First-principles data

At the PBE0@PBE level, monoclinic CdNa2Se4Sn(010) surface (C2/m) (4.0 Å thin film) shows a valence band maximum below the vacuum level of 6.59 eV.